Simulation summary

Crystal & System & Theory & Remark & Result \\
\hline
interstitial H in amorphous InGaZnO4 of low density (5.53 g/cm³) & 168-atom sample no. 1 & HSE06 (relaxed in HSE06) + transition-state theory with r²SCAN prefactors & a learned potential made the glass; the activation energy is too high, to judge by measurements; the highest saddle's energy is only estimated & log₁₀(D / cm² s⁻¹) at 100 °C for E_F = E_CBM, including trapping at q = -1 -16.5; log₁₀(D / cm² s⁻¹) at 200 °C for E_F = E_CBM, including trapping at q = -1 -13.2; log₁₀(D / cm² s⁻¹) at 300 °C for E_F = E_CBM, including trapping at q = -1 -11.1; log₁₀(D / cm² s⁻¹) at 400 °C for E_F = E_CBM, including trapping at q = -1 -9.6 \\
substitutional zirconium at the Hf site in the 180° polarization domain wall lying on (100) in Pca2_1 HfO2 & with the tetragonal pattern kept and the polar layers in register, charge 0, defect at (0, 0, 0) of the non-polar parent's cell, one defect per 51 Å² of wall & PBEsol on r²SCAN+rVV10 geometries & not checked against measurements; the fixed cell favours places midway through a step & binding energy of the defect to the domain wall, positive for attraction 0.006 eV \\
isolated system of one neutral cadmium atom and one neutral bismuth atom & lowest electronic state found, spin-unrestricted & scalar-relativistic r²SCAN & - & ⟨S²⟩(R = 2.6 Å) 3.76; ⟨S²⟩(R = 2.8 Å) 3.77 \\
indium zinc oxide (amorphous, 1 In per 3 Zn) & Zn atom (bonded to 4 O; 3.03 Å from the defect) at an O vacancy holding one H (charge +1; as H on metal; the missing O was bonded to 2 In and 2 Zn; nearest metals Zn at 1.8 Å, Zn at 2.3 Å, In at 2.5 Å, In at 2.6 Å and Zn at 2.8 Å) & HSE06 on r²SCAN geometries & such values missed their lab check; a learned potential made the glass & electric quadrupole interaction constant C_Q(⁶⁷Zn) 21.6 MHz \\